Simulation summary

With r2SCAN, harmonic, we obtain for Mg2AsN3 (Cmc2_1) a lowest optical phonon at Γ (negative if imaginary) by r2SCAN of 190 cm⁻¹, a highest phonon at Γ without the LO shift by r2SCAN of 838 cm⁻¹, a lowest phonon among the waves that double the cell (negative if imaginary) by r2SCAN of 123 cm⁻¹, a most imaginary phonon (negative, or 0 if there is none) by r2SCAN of 0 cm⁻¹, a top of the phonon spectrum by r2SCAN of 915 cm⁻¹ and a mean phonon frequency by r2SCAN of 441 cm⁻¹.
With r2SCAN, harmonic, we obtain for Ag2SiO3 (P212121) a lowest optical phonon at Γ (negative if imaginary) by r2SCAN of 37 cm⁻¹, a highest phonon at Γ without the LO shift by r2SCAN of 1000 cm⁻¹, a lowest phonon among the waves that double the cell (negative if imaginary) by r2SCAN of 28 cm⁻¹, a most imaginary phonon (negative, or 0 if there is none) by r2SCAN of 0 cm⁻¹, a top of the phonon spectrum by r2SCAN of 1032 cm⁻¹ and a mean phonon frequency by r2SCAN of 366 cm⁻¹.
With r2SCAN, harmonic, we obtain for BaCu2Ga2 (I4/mmm) a lowest optical phonon at Γ (negative if imaginary) by r2SCAN of -41 cm⁻¹, a highest phonon at Γ without the LO shift by r2SCAN of 222 cm⁻¹, a lowest phonon among the waves that double the cell (negative if imaginary) by r2SCAN of -52 cm⁻¹, a most imaginary phonon (negative, or 0 if there is none) by r2SCAN of -52 cm⁻¹ and a top of the phonon spectrum by r2SCAN of 223 cm⁻¹.
Calculations on KAgZrS3 (Cmcm) with r2SCAN+rVV10, harmonic yield a lowest optical phonon at Γ (negative if imaginary) by r2SCAN of -63 cm⁻¹, a highest phonon at Γ without the LO shift by r2SCAN of 323 cm⁻¹, a lowest phonon among the waves that double the cell (negative if imaginary) by r2SCAN of -62 cm⁻¹, a most imaginary phonon (negative, or 0 if there is none) by r2SCAN of -63 cm⁻¹ and a top of the phonon spectrum by r2SCAN of 329 cm⁻¹.
Calculations on Sr4Nb5O15 (C2/m) with r2SCAN, harmonic yield a lowest optical phonon at Γ (negative if imaginary) by r2SCAN of 64 cm⁻¹, a highest phonon at Γ without the LO shift by r2SCAN of 753 cm⁻¹, a lowest phonon among the waves that double the cell (negative if imaginary) by r2SCAN of -59 cm⁻¹, a most imaginary phonon (negative, or 0 if there is none) by r2SCAN of -59 cm⁻¹ and a top of the phonon spectrum by r2SCAN of 819 cm⁻¹.
With r2SCAN, harmonic, we obtain for Ca3GeN (Pm-3m) a lowest optical phonon at Γ (negative if imaginary) by r2SCAN of 118 cm⁻¹, a highest phonon at Γ without the LO shift by r2SCAN of 351 cm⁻¹, a lowest phonon among the waves that double the cell (negative if imaginary) by r2SCAN of 42 cm⁻¹, a most imaginary phonon (negative, or 0 if there is none) by r2SCAN of 0 cm⁻¹, a top of the phonon spectrum by r2SCAN of 424 cm⁻¹ and a mean phonon frequency by r2SCAN of 198 cm⁻¹.
With r2SCAN, harmonic, we obtain for Sc3Co2Ge3 (Cmcm) a lowest optical phonon at Γ (negative if imaginary) by r2SCAN of 67 cm⁻¹, a highest phonon at Γ without the LO shift by r2SCAN of 304 cm⁻¹, a lowest phonon among the waves that double the cell (negative if imaginary) by r2SCAN of 41 cm⁻¹, a most imaginary phonon (negative, or 0 if there is none) by r2SCAN of 0 cm⁻¹, a top of the phonon spectrum by r2SCAN of 309 cm⁻¹ and a mean phonon frequency by r2SCAN of 190 cm⁻¹.
Calculations on LaSbS3 (P21/c) with r2SCAN, harmonic yield a lowest optical phonon at Γ (negative if imaginary) by r2SCAN of 24 cm⁻¹, a highest phonon at Γ without the LO shift by r2SCAN of 355 cm⁻¹, a lowest phonon among the waves that double the cell (negative if imaginary) by r2SCAN of -31 cm⁻¹, a most imaginary phonon (negative, or 0 if there is none) by r2SCAN of -31 cm⁻¹ and a top of the phonon spectrum by r2SCAN of 362 cm⁻¹.
With r2SCAN, harmonic, we obtain for Hf3CdC2 (P6_3/mmc) a lowest optical phonon at Γ (negative if imaginary) by r2SCAN of 29 cm⁻¹, a highest phonon at Γ without the LO shift by r2SCAN of 615 cm⁻¹, a lowest phonon among the waves that double the cell (negative if imaginary) by r2SCAN of 19 cm⁻¹, a most imaginary phonon (negative, or 0 if there is none) by r2SCAN of 0 cm⁻¹, a top of the phonon spectrum by r2SCAN of 659 cm⁻¹ and a mean phonon frequency by r2SCAN of 282 cm⁻¹.
Calculations on B1 scandium monoselenide with r2SCAN+rVV10, harmonic yield a lowest optical phonon at Γ (negative if imaginary) by r2SCAN of 244 cm⁻¹, a highest phonon at Γ without the LO shift by r2SCAN of 244 cm⁻¹, a lowest phonon among the waves that double the cell (negative if imaginary) by r2SCAN of 55 cm⁻¹, a most imaginary phonon (negative, or 0 if there is none) by r2SCAN of 0 cm⁻¹, a top of the phonon spectrum by r2SCAN of 246 cm⁻¹ and a mean phonon frequency by r2SCAN of 158 cm⁻¹.
Calculations on CCPSe (C2/c) with harmonic phonons (r2SCAN+rVV10, with PBEsol+U's Born charges) yield a lowest optical phonon at Γ (negative if imaginary) by r2SCAN of 18 cm⁻¹, a highest phonon at Γ without the LO shift by r2SCAN of 491 cm⁻¹, a lowest phonon among the waves that double the cell (negative if imaginary) by r2SCAN of 13 cm⁻¹, a most imaginary phonon (negative, or 0 if there is none) by r2SCAN of 0 cm⁻¹, a top of the phonon spectrum by r2SCAN of 493 cm⁻¹ and a mean phonon frequency by r2SCAN of 184 cm⁻¹.
With r2SCAN, harmonic, we obtain for SrHf4N6 (Cmcm) a lowest optical phonon at Γ (negative if imaginary) by r2SCAN of 43 cm⁻¹, a highest phonon at Γ without the LO shift by r2SCAN of 861 cm⁻¹, a lowest phonon among the waves that double the cell (negative if imaginary) by r2SCAN of 28 cm⁻¹, a most imaginary phonon (negative, or 0 if there is none) by r2SCAN of 0 cm⁻¹, a top of the phonon spectrum by r2SCAN of 861 cm⁻¹ and a mean phonon frequency by r2SCAN of 344 cm⁻¹.